ωB97M(2)//PBE0-D3(BJ) predicts that the gas-phase reaction Al(SiH3)3 → Al(SiH3)2 + SiH3 (remark: not checked against measurements) has a bond dissociation enthalpy at 298 K of 281.7 kJ/mol.

r2SCAN molecular dynamics predicts that the recoil ejection of SiF from the surface of α-cristobalite SiO$_{2}$(101) surface with 4.9 F atoms per nm² (recoil: 24.24 eV to whole SiF, direction: outward normal, Si-O bonds to surface: 3, depth of group's Si below highest atom: 1.45 Å, cell: 1.63 nm², temperature: 0 K, one trajectory) has a rise of the SiF (at 5.45 fs) of 0.53 Å, a rise of the SiF (at 11.11 fs) of 1.02 Å, a rise of the SiF (at 18.4 fs) of 1.54 Å, a rise of the SiF (at 26.95 fs) of 2.04 Å, a rise of the SiF (at 37.5 fs) of 2.56 Å and a rise of the SiF (at 48.12 fs) of 3.03 Å.

ωB97M-V//ωB97X-D3(BJ) predicts that gaseous RhBr3 (name: rhodium tribromide) (remark: not checked against measurements; a ground state's spin is unsure) has a vertical ionization energy of 9.64 eV, a vertical electron affinity of 3.10 eV and an adiabatic electron affinity of 4.20 eV.

ωB97M-V/C-PCM//B3LYP-D4 predicts that the aqueous oxidation of the Si-Si bond of SiH(OH)-SiH2 in the ring SiH(OH)(SiH2)4 (a cluster model of amorphous silicon) by H2O2 (explicit solvation by 3 extra waters, 1 molar etchant, oxidation in more than one elementary step) (remark: this method missed its lab check) has a Gibbs energy of the reactant complex relative to the separated reactants (25 °C) of 26.5 kJ/mol, a Gibbs energy of the first transition state relative to the separated reactants (Si-O forms and 3 H transfers, 25 °C) of 81.1 kJ/mol, a Gibbs energy of the intermediate relative to the separated reactants (adduct, 25 °C) of 65.4 kJ/mol, a Gibbs energy of the second transition state relative to the separated reactants (Si-O forms, Si-Si breaks, O-O breaks and H transfer, 25 °C) of 85.0 kJ/mol and a Gibbs energy of the product complex relative to the separated reactants (25 °C) of -511.7 kJ/mol.

ωB97M-V//ωB97X-D3(BJ) predicts that gas-phase bond cleavage in HCNH⁻ yielding HNC + H⁻ (parent molecule: iminomethyl radical) (remark: not checked against measurements) has a dissociation energy at 0 K of 0.97 eV.

transition-state theory on rev-vdW-DF2//r2SCAN+rVV10 predicts that the reaction HfCl4 → HfCl3* + Cl* at a full inhibitor layer of hexanethiol (bound by HexSH → C6H13S* + ½ H2; 5.7 per nm²), less one molecule per cell, on clean Ru(0001) surface (10 Pa gas pressure, 1.57 nm² cell) (remark: not checked against measurements; from a constrained structure, not a true saddle; the inhibitors move aside, over an unknown barrier; the top may be a constrained point on the way into the layer; with estimated vibrations) has a log10 of the net rate per site in s⁻¹, ignoring competing reactions (150 °C) of -11.1, a log10 of the net rate per site in s⁻¹, ignoring competing reactions (250 °C) of -9.1 and a log10 of the net rate per site in s⁻¹, ignoring competing reactions (350 °C) of -7.9.

RPBE predicts that a •N=Si2 center near the interface of Si$_{3}$N$_{4}$ on Si(001) (0.1 Å into the amorphous Si3N4 from interface 1, total charge 0, reaction: N-H → bare N + H in a nearby bond) (remark: one path at one site in one model; not checked against measurements) has a forward barrier of 2.23 eV, a reverse barrier of 0.55 eV and a reaction energy (final less initial state) of 1.68 eV.

B3LYP-D4/C-PCM with 12 explicit outer waters predicts that aqueous C3H4NS⁺ (singlet; ligand, in any protonation state: thiazole) has a mean number of hydrogen bonds donated to the outer waters of 1 and a mean number of hydrogen bonds accepted from the outer waters of 0.0.

transition-state theory on rev-vdW-DF2//r2SCAN+rVV10 (no better than guessing on published processes) predicts that the initial uptake of HfCl4 with no inhibitor on Ru(0001), with a full layer of H in fcc hollows versus amorphous SiO2 with 4.1 OH per nm² (gas-phase precursor at a pressure of 10 Pa) (remark: this method missed its lab check on sticking probabilities; first steps on ideal surfaces, not a film's selectivity; one patch of a glass that a learned potential made; the limits are for a further step that takes 1 s or no time; the slab has a lower form; this approach missed its lab check on selectivity) has a lower limit of log10 of the uptake rate on H-covered Ru over that on SiO2 (150 °C) of -18.1, a lower limit of log10 of the uptake rate on H-covered Ru over that on SiO2 (250 °C) of -17.4, a lower limit of log10 of the uptake rate on H-covered Ru over that on SiO2 (350 °C) of -16.7, a upper limit of log10 of the uptake rate on H-covered Ru over that on SiO2 (150 °C) of -13.4, a upper limit of log10 of the uptake rate on H-covered Ru over that on SiO2 (250 °C) of -11.3 and a upper limit of log10 of the uptake rate on H-covered Ru over that on SiO2 (350 °C) of -9.5.

rev-vdW-DF2//r2SCAN+rVV10 predicts that tricarbonyl(trimethylenemethane)ruthenium adsorbed on a full inhibitor layer of butanethiol (bound by BuSH + OH* → C4H9S* + H2O; 3.0 per nm²) on hydroxylated m-ZrO$_{2}$($\bar{1}$11) with 4.5 × 10¹⁴ bridging OH/cm² (1.33 nm² of surface per supercell) (remark: not checked against measurements; includes a rearrangement of the surface) has a molecular adsorption energy (negative if bound) of -0.63 eV.

r2SCAN+rVV10 predicts that BiScO$_{3}$ perovskite (fully relaxed, space group R3c) (remark: not checked against measurements) has an effective coordination number of Sc of 5.8, a largest displacement of Sc from its ideal site of 0.29 Å and a largest displacement of O from its ideal site of 0.49 Å.

PBE0-D3(BJ) on r2SCAN+rVV10 geometries gives the reaction Si-O + HCl → Si-Cl + H-O of one molecule with one Si-O bond in P-doped silica glass (PSG, atomic P/Si = 1/8, Si$_{32}$P$_{4}$O$_{74}$ supercell) (one representative site, d(Si–O) = 1.62 Å, ∠Si–O–Si = 141°, attacked Si bound to 4 O, leaving O to 2 Si) (remark: barely checked against measurements; the glass is a bond-switching model; other bonds change too; probably about 0.2 eV too low, to judge by coupled cluster on molecules; the highest of 2 saddles) a transition-state energy (relative to the free gas and the empty glass) of 1.64 eV and an activation barrier (from the molecule's lowest state beside the bond) of 1.49 eV.

r2SCAN+rVV10 predicts that a 180° wall with an (010) wall plane in the polar o-phase (Pca2_1) of HfO$_{2}$ (with the tetragonal pattern reversed and the polar layers in register, which is locally Pbca, strained across the polar axis by 0% along a and +1.5% along b) (remark: not checked against measurements) has a wall energy of -23.4 mJ/m², a barrier for the whole wall to move one step (with oxygen crossing the cation plane) of 250.4 mJ/m², a change in polarization across the wall (with oxygen crossing the cation plane) of 136.8 μC/cm² and an expansion across the wall of -3 pm.

optB88-vdW//rev-vdW-DF2 predicts that the reaction Ti(HBr)(NH)Br3* → Ti(NH)Br3* + HBr* on N/Ti-terminated TiN(100) (remark: the same calculation in rev-vdW-DF2 missed its lab check; freeing the products takes more than this barrier; a reactant or product has no intact minimum) has an activation barrier from the adsorbed reactant of 0.10 eV.

binary-encounter-Bethe (BEB) theory on Hartree-Fock orbitals with an ωB97M-V threshold gives gaseous Lu(OH)3 (name: trihydroxolutetium) (remark: not checked against measurements; Hartree-Fock's electronic state may differ from DFT's) an electron-impact ionization rate coefficient (Maxwellian electrons, kT = 2 eV) of 1.3e-16 m³/s, an electron-impact ionization rate coefficient (Maxwellian electrons, kT = 3 eV) of 1.3e-15 m³/s, an electron-impact ionization rate coefficient (Maxwellian electrons, kT = 5 eV) of 9.6e-15 m³/s and an electron-impact ionization rate coefficient (Maxwellian electrons, kT = 10 eV) of 5.5e-14 m³/s.

RPBE//rev-vdW-DF2 predicts that Ni(cyclo[C(CHCH3)CHCHCHCH]) adsorbed on Al/Ni-terminated NiAl(110) (remark: the same calculation in rev-vdW-DF2 missed its lab check) has a formation energy (against Ni(s), CH4(g) and H2(g)) of 8.80 eV.